Simulation summary

pentatitanium trisilicide (space group P63/mcm, No. 193), Sb in an interstitial position by PBEsol on r2SCAN geometries (remark: not checked against measurements; it pushes an atom of Si off its site) -> heat of solution of Sb from bulk antimony 0.34 eV
interstitial-type H defect near the boundary of non-crystalline La2O3 on non-crystalline SiO2, 5.3 Å deep in the amorphous La2O3 measured from interface #2, number of bonds: 1 to O for charge +1 e, 3 to La for charge -1 e by DFT (r2SCAN) (remark: one site in one model; shallow levels aren't counted) -> stable charge state at the VBM of amorphous La2O3 1 e, most stable charge state when E_F lies at the CBM of a-La2O3 -1 e
Al(iPr-amd)(C2H5)2 adsorbed on Al/Cu-terminated η2-CuAl(001) (axes b < c < a), iPr-amd: N,N'-diisopropylacetamidinate by rev-vdW-DF2 (remark: some starts fell apart, so it may be short-lived) -> change in zero-point energy upon adsorption 0.01 eV, net atoms-in-molecules (AIM) charge of the adsorbate -1.70 e, ΔΦ upon adsorption (1 adsorbate per 1.48 nm²) -0.31 eV, highest harmonic wavenumber of the adsorbate 3049 cm-1
encounter complex for gas-phase conversion of IrH3F3 and AlH3 into IrH4F2 and AlH2F by ligand exchange, spin-3/2 state by r2SCAN-D4//ωB97X-D3(BJ) (remark: not checked against measurements; a species has a lower, rearranged form; strong spin-orbit coupling is left out; a species is a high-lying quartet, not what would really form) -> H(298 K) − ΣH(free reactants, 298 K) -259.0 kJ/mol
Ag(NO3)(H2O)3(aq) + NO3⁻ = Ag(NO3)2(H2O)2⁻ + H2O, ligand, in any protonation state: nitrate by r2SCAN-D4/SMD//B3LYP-D4 with no outer waters (remark: the same calculation in ωB97M-V/SMD missed its lab check; the method's mean absolute error on like measurements is 10.1 log units) -> log₁₀ K_bind (25 °C) -0.1
α-cristobalite SiO2(101) surface with 4.9 single silanol groups per nm², surface O atom (bonded to Si, and to Zr of the adsorbate; 0.4 Å below the adsorbate-free surface's top heavy atom) beside the adsorbed product of the step O-Zr(NMe2)3* + O → O-Zr(NMe2)2(NMeCH2)* + OH (earlier: Zr(NMe2)4 binds at O-H and loses NMe2 as HNMe2), adsorbed at an areal density of 0.61/nm² by r2SCAN+rVV10 (remark: the product may have lower forms) -> oxygen–silicon bond length 1.59 Å, interatomic distance of the O-Zr bond (substrate to adsorbate) 2.01 Å
bare Si(100), with buckled dimers (p(2×2)), reacted RuO4 (inserted into a surface Si-Si bond), coverage 0.85 per nm² by r2SCAN on r2SCAN+rVV10 geometries (remark: other products may be lower) -> adsorbate-induced VL shift vs. the surface before adsorption 0.79 eV
(111)-oriented rock-salt MgO/ZnO superlattice, alternating 2 and 2 cation layers, zero stress, space group R-3m, pseudocubic axes with a ≤ b ≤ c by DFT (PBEsol) (remark: not checked against measurements) -> lattice parameter a 4.239 Å, unit-cell dimension b 4.239 Å, unit-cell dimension c 4.239 Å, V/f.u. 19.05 Å3, largest cell-angle deviation Δθ_max from 90° 0.1 deg
B20 CoSi(001) / one sheet of graphene / B20 CoSi(001) junction, listed bottom to top, matched 4:15:4 in surface cells, largest strain 1.5%, twist angles 7° then 7° between close-packed rows of neighbouring layers, using the sheet's zigzag rows by r2SCAN+rVV10 (remark: the same calculation in r2SCAN missed its lab check; an idealized interface; it has moments that may be an artifact; a lower structure may exist) -> work of adhesion (between the lower CoSi and the graphene) 0.46 J/m²
ordered Hf0.5Zr0.5O2 (space group Pc, No. 7), N-on-O substitution paired with a Ta-on-Hf substitution, polar orthorhombic, layer-by-layer Hf/Zr ordering on (001), defect charge 0, O site (nearest neighbors: 2 Hf at 2.13–2.25 Å, 2 Zr at 2.13–2.26 Å) by DFT (r2SCAN) (remark: such values missed their lab check) -> initial-state shift in O 1s core-electron binding energy (ΔCEBE) from its perfect-crystal value, for a single atom 2.1 Å from the defect center 0.17 eV, O 1s binding-energy shift from the defect-free crystal in the initial-state approximation (average of 2 atoms 2.2 Å from the defect center) 0.11 eV, initial-state O 1s core-level binding-energy shift relative to the perfect crystal (single atom 2.6 Å from the defect center, lower value of the 2 inequivalent sites at that distance) 0.22 eV, O 1s BE(defective) − BE(pristine), initial state only, single atom, higher-valued of 2 kinds of site at 2.6 Å from the defect centre 0.34 eV, initial-state shift in O 1s core-electron binding energy (ΔCEBE) from its perfect-crystal value, for a single atom 2.9 Å from the defect center 0.14 eV, initial-state shift in O 1s core-electron binding energy (ΔCEBE) from its perfect-crystal value, for a single atom 3.1 Å from the defect center -0.06 eV
amorphous In-Ga-Zn-O (In:Ga:Zn = 2:3:1), O atom (bonded to 2 In and 1 Ga at 1.83 to 2.13 Å), quenched, defect-free, sample ID 6 by LAK on r2SCAN geometries (remark: such values missed their lab check; a learned potential made the glass) -> electric quadrupole coupling constant C_Q of the O-17 nucleus 4.61 MHz
c-indium oxide, Zn-on-In substitution paired with F in an interstitial position, charge -1, spin 1/2, on the In site with 6 O at a mean 2.18 Å, about C1 symmetry, nucleus: In with 6 O at 2.11 to 2.24 Å, 3.53 Å from the atom with the most spin by DD-PBE0 on HSE06 geometries (remark: the isotropic part lacks core polarization) -> ¹¹⁵In isotropic hyperfine constant -16.9 MHz, ¹¹⁵In dipolar hyperfine coupling T (A∥ = A_iso + 2T) 0.40 MHz